formula & space group & functional & magnetization M [μB per atom] \\
\hline
Rb3CoO3Br & P-1 & r2SCAN+U & 0.00 \\